DFT results

aqueous [Co(C2H6O2)(H2O)4]²⁺, octahedral, quartet, ligand bound by 2 alcohol OH, protonated at coordinated alcohol O ×2; ligand, in any protonation state: ethylene glycol / B3LYP-D4/C-PCM with no outer waters / shortest bond length from Co to the ligand's alcohol OH: 2.132 Å / longest bond length from Co to the ligand's alcohol OH: 2.144 Å / shortest Co–OH2 bond length: 2.105 angstrom / longest Co–O(aqua) distance: 2.114 angstrom